crystal & space group & case & method & remark & principal ²⁹Si hyperfine value (smallest in size) [MHz] & principal ²⁹Si hyperfine value (middle in size) [MHz] & principal ²⁹Si hyperfine value (largest in size) [MHz] \\
\hline
4H-SiC & P63mc & F on C's site next to Ti on Si's site, 4H polytype, charge 0, spin 1/2, on the hexagonal site of Si and the quasi-cubic site of C, about Cs symmetry, nucleus: Si with 4 C at 1.86 to 1.91 Å, 3.09 Å from the atom with the most spin, mean of 2 alike & HSE06 hybrid DFT & the isotropic part lacks core polarization & -6.94 & -7.78 & -8.18 \\
β-Si3N4 & P63/m & C on Si's site next to Ge on Si's site, charge -1, spin 1/2, about C1 symmetry, nucleus: Si with 4 N at 1.73 to 1.77 Å, 2.99 Å from the atom with the most spin & HSE06 hybrid DFT & the isotropic part lacks core polarization & -70.8 & -70.9 & -83.4 \\
diamond cubic Si & Fd-3m & Sn on Si's site next to interstitial Cr, charge +1, spin 5/2, about C2v symmetry, nucleus: Si with 4 Si at 2.33 to 2.42 Å and 1 Cr at 2.48 Å, 2.48 Å from the atom with the most spin, mean of 2 alike & HSE06 hybrid DFT & the isotropic part lacks core polarization & 7.01 & 7.52 & 9.21 \\